Calculated properties

polar orthorhombic (Pca21) HfO2 with Gd on 3.12% of the cation sites and Ta on 3.12% of the cation sites, stress-free, one quasi-random Hf30GdTaO64 cell, single domain, axis 1 the long one and 3 along the polarization as counted from fluorite; DFT (r2SCAN) (remark: not checked against measurements); piezoelectric stress coefficient e33 -1.33 C/m²; piezoelectric stress coefficient e31 -1.96 C/m²; piezoelectric stress coefficient e32 -1.49 C/m²; piezoelectric stress coefficient e15 -0.30 C/m²; piezoelectric stress coefficient e24 0.65 C/m²